According to r²SCAN, ordered Mg0.5Hg0.5Te in #160 has an enthalpy of formation of -0.6 eV/atom.

According to r²SCAN, Hf3MnFe8 in #156 has an enthalpy of formation of -0.2 eV/atom.

According to r²SCAN, CaCu5 in #191 has an enthalpy of formation of -0.1 eV/atom.

According to r2SCAN+rVV10, In2VTe4 in P-3m1 has an enthalpy of formation of -0.5 eV/atom.

According to r²SCAN, TaVMo2B4 in #38 has an enthalpy of formation of -0.7 eV/atom.

At the vdW-DF-cx level, CaBi2Te4 in #166 shows an enthalpy of formation of -0.6 eV/atom.

According to r2SCAN+rVV10, Ca2CuZn2P3 in P63/mmc has an enthalpy of formation of -0.9 eV/atom.

According to r2SCAN+D4, arsenic dioxide (AsO2) in #62 has an enthalpy of formation of -1.3 eV/atom. As measured, As2O4 (phase not stated) has a formation enthalpy of -189.7 kcal/mol (298 K).

At the r²SCAN level, Hf3Pd3Al2 in #12 shows an enthalpy of formation of -0.7 eV/atom.

According to r²SCAN, Sc2Fe3Si in #194 has an enthalpy of formation of -0.4 eV/atom.

According to r2SCAN+rVV10, ordered Ga0.75Al0.25Sb in #215 has an enthalpy of formation of -0.2 eV/atom.

At the r²SCAN level, NbSiSb in #129 shows an enthalpy of formation of -0.5 eV/atom.

According to r2SCAN+rVV10, zinc telluride (ZnTe) in #180 has an enthalpy of formation of -0.4 eV/atom. Measurements on ZnTe (zincblende, F-43m) find a formation enthalpy of -120.5 kJ/mol (298 K).

At the r2SCAN+rVV10 level, ordered CuIn0.5Al0.5Te2 in #82 shows an enthalpy of formation of -0.4 eV/atom.

At the r²SCAN level, LuNbC2 in #166 shows an enthalpy of formation of -0.7 eV/atom.

According to r²SCAN, TlLa7Nb24O72 in #8 has an enthalpy of formation of -3.0 eV/atom.

According to HSE, ordered Mg0.5Cd0.5S in #115 has an enthalpy of formation of -1.2 eV/atom.

At the r2SCAN+U level, mcbirneyite (copper(II) orthovanadate) shows an enthalpy of formation of -1.6 eV/atom.

According to r²SCAN, hR24-tungsten triboride has an enthalpy of formation of -0.3 eV/atom.

According to r²SCAN, Cu2MgSn3S8 in #166 (no spin) has an enthalpy of formation of -0.7 eV/atom.

According to r²SCAN, CaVO2 in #166 has an enthalpy of formation of -2.7 eV/atom.

At the HSE level, scheelite-type rubidium metaperiodate shows an enthalpy of formation of -0.6 eV/atom.

At the r²SCAN level, Cs3Pd2Hg7 in #139 shows an enthalpy of formation of -0.3 eV/atom.

According to r2SCAN+U, Cu2NiTeO6 in #73 has an enthalpy of formation of -1.1 eV/atom.

At the r²SCAN level, Ag8Zn2In in #12 shows an enthalpy of formation of 0.0 eV/atom.

At the r²SCAN level, RuPt8 in #139 shows an enthalpy of formation of 0.0 eV/atom.

According to r²SCAN, Tl3LaO6 in #206 has an enthalpy of formation of -1.4 eV/atom.

According to r2SCAN+rVV10, SrSm2Se4 in #122 has an enthalpy of formation of -2.3 eV/atom.

According to vdW-DF-cx, Sb2SiSe4 in #160 has an enthalpy of formation of -0.2 eV/atom.

At the r2SCAN+rVV10 level, CaLa5S8 in #82 shows an enthalpy of formation of -2.5 eV/atom.

At the r²SCAN level, AcMgGa2 in #62 shows an enthalpy of formation of -0.6 eV/atom.

At the r2SCAN+rVV10 level, Ba5OS4 in #79 shows an enthalpy of formation of -2.5 eV/atom.